Computed values

## Pt1 Sb1 Ti6 [No. 200]
PBEsol results
calculated band gap: 0.00 eV

## ordered Bi₂Te₀.₅S₂.₅(010) [No. 8]
RPBE results
DFT-RPBE adsorption energy E_ads of H: 0.36 eV

## Ge3 Pt9 Y2 [No. 15]
r2SCAN results
crystal density: 15.23 g cm⁻³
signed distance to the hull of all other phases (positive above): 12 meV/atom
crystal binding energy relative to isolated atoms: 5.90 eV per atom
total density of states (TDOS) at EF: 0.34 per eV per atom

## N48 Os1 Sc16 W15 [No. 1]
r2SCAN results
cell volume per atom: 11.6 A^3/atom